Computed values

Within ωB97M-V//ωB97X-D3(BJ), gaseous Cu(NH2) (name: amidocopper) is found to have a contribution of copper 4s atomic orbitals to the molecular orbital holding the excess electron in the relaxed anion of 65 %, a contribution of nitrogen 2p atomic orbitals to the molecular orbital holding the excess electron in the relaxed anion of 11 %, a contribution of copper 3d atomic orbitals to the molecular orbital holding the excess electron in the relaxed anion of 5 %, a residual weight of the relaxed anion's extra-electron orbital after projecting out the occupied free-atom shells of 17 % and an rms radius of the added electron's orbital at the anion equilibrium geometry of 2.5 Å.
Within ωB97M-V//ωB97X-D3(BJ), gaseous Cu(OH) (name: hydroxocopper) is found to have a contribution of copper 4s atomic orbitals to the molecular orbital holding the excess electron in the relaxed anion of 70 %, a contribution of oxygen 2p atomic orbitals to the molecular orbital holding the excess electron in the relaxed anion of 9 %, a contribution of copper 3d atomic orbitals to the molecular orbital holding the excess electron in the relaxed anion of 5 %, a residual weight of the relaxed anion's extra-electron orbital after projecting out the occupied free-atom shells of 15 % and an rms radius of the added electron's orbital at the anion equilibrium geometry of 2.3 Å.
gaseous CuH (name: copper monohydride) was studied in ωB97M-V//ωB97X-D3(BJ), where its contribution of copper 4s atomic orbitals to the molecular orbital holding the excess electron in the relaxed anion equals 47 %, its contribution of hydrogen 1s atomic orbitals to the molecular orbital holding the excess electron in the relaxed anion equals 23 %, its residual weight of the relaxed anion's extra-electron orbital after projecting out the occupied free-atom shells equals 27 % and its rms radius of the added electron's orbital at the anion equilibrium geometry equals 2.6 Å.
gaseous Cu(NEtMe) (name: (ethylmethylamido)copper) was studied in ωB97M-V//ωB97X-D3(BJ), where its contribution of copper 4s atomic orbitals to the molecular orbital holding the excess electron in the relaxed anion equals 66 %, its contribution of nitrogen 2p atomic orbitals to the molecular orbital holding the excess electron in the relaxed anion equals 8 %, its contribution of copper 3d atomic orbitals to the molecular orbital holding the excess electron in the relaxed anion equals 5 %, its residual weight of the relaxed anion's extra-electron orbital after projecting out the occupied free-atom shells equals 16 % and its rms radius of the added electron's orbital at the anion equilibrium geometry equals 2.4 Å.
Within ωB97M-V//ωB97X-D3(BJ), gaseous Cu(OMe) (name: methoxocopper) is found to have a contribution of copper 4s atomic orbitals to the molecular orbital holding the excess electron in the relaxed anion of 69 %, a contribution of oxygen 2p atomic orbitals to the molecular orbital holding the excess electron in the relaxed anion of 8 %, a contribution of copper 3d atomic orbitals to the molecular orbital holding the excess electron in the relaxed anion of 5 %, a residual weight of the relaxed anion's extra-electron orbital after projecting out the occupied free-atom shells of 15 % and an rms radius of the added electron's orbital at the anion equilibrium geometry of 2.3 Å.